Compound; Space group; System; Functional; Result
Mo10Si6C; P-31m; -; r2SCAN; "density ρ 8.089 g/cm3; mean distance to the closest neighbouring atom 2.378 angstrom; unit-cell parameter a 7.313 angstrom; c 5.053 angstrom; avg. 1NN shell distance (Mo site) 2.495 angstrom"
Se3S; C2; C2 configuration, 50% heteroatomic pairs; HSE06+D3; "density ρ 3.583 g/cm3; mean distance to the closest neighbouring atom 2.193 angstrom; unit-cell parameter a 13.35 angstrom; b-axis lattice constant 5.601 angstrom; c 8.780 angstrom; lattice angle β of the conventional cell 130.5 deg"
HgCdS2; R3m; -; PBEsol; "density ρ 6.223 g/cm3; mean distance to the closest neighbouring atom 2.534 angstrom; unit-cell parameter a 4.148 angstrom; c 20.26 angstrom; average Cd-site bond length (4 nearest neighbors) 2.530 angstrom"
Ta2MnOs; P4/mmm; -; PBEsol; "density ρ 17.01 g/cm3; mean distance to the closest neighbouring atom 2.655 angstrom; unit-cell parameter a 3.075 angstrom; c 6.267 angstrom; average Os-site bond length (14 nearest neighbors) 2.888 angstrom"
CaFeIrGe2; I-4m2; -; PBEsol; "density ρ 8.501 g/cm3; mean distance to the closest neighbouring atom 2.545 angstrom; unit-cell parameter a 4.062 angstrom; c 10.26 angstrom; average Fe-site bond length (4 nearest neighbors) 2.394 angstrom"
CaPtPd2; P4/mmm; -; r2SCAN; "density ρ 10.95 g/cm3; mean distance to the closest neighbouring atom 2.867 angstrom; unit-cell parameter a 4.136 angstrom; c 3.973 angstrom; average Ca-site bond length (12 nearest neighbors) 2.886 angstrom"
W2CoNiSi2; R-3m; -; r2SCAN; "density ρ 10.31 g/cm3; mean distance to the closest neighbouring atom 2.411 angstrom; unit-cell parameter a 3.982 angstrom; c 19.06 angstrom; average W-site bond length (10 nearest neighbors) 2.642 angstrom"
NbPdAg; I4mm; -; r2SCAN; "density ρ 10.27 g/cm3; mean distance to the closest neighbouring atom 2.774 angstrom; unit-cell parameter a 3.382 angstrom; c 8.683 angstrom; average Nb-site bond length (10 nearest neighbors) 2.818 angstrom"
ZrNbCN; P4/mmm; -; PBEsol; "density ρ 7.631 g/cm3; mean distance to the closest neighbouring atom 2.245 angstrom; unit-cell parameter a 3.174 angstrom; c 4.538 angstrom; average Zr-site bond length (6 nearest neighbors) 2.253 angstrom"
ZrMoSi2C4; P3m1; P3m1 order with 30% unlike pairs; r2SCAN; "density ρ 4.873 g/cm3; mean distance to the closest neighbouring atom 1.947 angstrom; unit-cell parameter a 3.218 angstrom; c 22.15 angstrom"
Ba6TiO8; Fm-3m; -; HSE06; "density ρ 5.544 g/cm3; mean distance to the closest neighbouring atom 2.372 angstrom; unit-cell parameter a 10.62 angstrom; average Ti-site bond length (6 nearest neighbors) 2.048 angstrom"
FeCo2Al3; I4/mmm; I4/mmm configuration, 67% heteroatomic pairs; PBEsol; "density ρ 6.239 g/cm3; mean distance to the closest neighbouring atom 2.444 angstrom; unit-cell parameter a 3.996 angstrom; c 16.98 angstrom"
Ga5AlN4Sb2; P3m1; -; r2SCAN; "density ρ 5.651 g/cm3; mean distance to the closest neighbouring atom 2.079 angstrom; unit-cell parameter a 3.150 angstrom; c 23.09 angstrom; average N-site bond length (4 nearest neighbors) 1.941 angstrom"
Co4Ni3Pt; P2/m; -; PBEsol; "density ρ 11.34 g/cm3; mean distance to the closest neighbouring atom 2.448 angstrom; unit-cell parameter a 4.343 angstrom; b-axis lattice constant 2.524 angstrom; c 8.237 angstrom; lattice angle β of the conventional cell 100.0 deg"
FeCu2Al4; R3m; R3m configuration, 75% heteroatomic pairs; r2SCAN; "density ρ 5.073 g/cm3; mean distance to the closest neighbouring atom 2.440 angstrom; unit-cell parameter a 4.076 angstrom; c 39.71 angstrom"
TiCo6Ge6; P6/mmm; -; r2SCAN; "density ρ 8.486 g/cm3; mean distance to the closest neighbouring atom 2.417 angstrom; unit-cell parameter a 4.988 angstrom; c 7.602 angstrom; average Ti-site bond length (20 nearest neighbors) 2.997 angstrom"
Ag3PrBi2; P-3m1; -; PBEsol; "density ρ 10.39 g/cm3; mean distance to the closest neighbouring atom 2.940 angstrom; unit-cell parameter a 4.709 angstrom; c 7.342 angstrom; avg. 1NN shell distance (Ag site) 3.015 angstrom"
Cd6SSe4Te; P3m1; -; PBEsol; "density ρ 5.553 g/cm3; mean distance to the closest neighbouring atom 2.627 angstrom; unit-cell parameter a 4.327 angstrom; c 21.21 angstrom; average Cd-site bond length (4 nearest neighbors) 2.653 angstrom"
Li2MgSiS4; I-4; -; HSE06; "density ρ 1.998 g/cm3; mean distance to the closest neighbouring atom 2.249 angstrom; unit-cell parameter a 5.585 angstrom; c 10.37 angstrom; average Si-site bond length (4 nearest neighbors) 2.128 angstrom"
In4GaScN6; P3; -; r2SCAN; "density ρ 6.205 g/cm3; mean distance to the closest neighbouring atom 2.062 angstrom; unit-cell parameter a 6.042 angstrom; c 5.571 angstrom; average Sc-site bond length (4 nearest neighbors) 2.121 angstrom"
MgScRhPt; P-42m; -; r2SCAN; "density ρ 9.513 g/cm3; mean distance to the closest neighbouring atom 2.738 angstrom; unit-cell parameter a 6.448 angstrom; c 6.168 angstrom"
TaNi6Ga; P4/mmm; -; r2SCAN; "density ρ 10.87 g/cm3; mean distance to the closest neighbouring atom 2.520 angstrom; unit-cell parameter a 3.599 angstrom; c 7.108 angstrom; average Ta-site bond length (12 nearest neighbors) 2.545 angstrom"
SrMg3Ge8O20; Pm; -; r2SCAN; "density ρ 5.261 g/cm3; mean distance to the closest neighbouring atom 1.887 angstrom; unit-cell parameter a 7.348 angstrom; b-axis lattice constant 5.672 angstrom; c 8.040 angstrom; lattice angle β of the conventional cell 90.20 deg"
NbMo2PtSe8; P2/m; -; r²SCAN+rVV10; "density ρ 7.131 g/cm3; mean distance to the closest neighbouring atom 2.552 angstrom; unit-cell parameter a 5.975 angstrom; b-axis lattice constant 3.492 angstrom; c 12.41 angstrom; lattice angle β of the conventional cell 90.64 deg"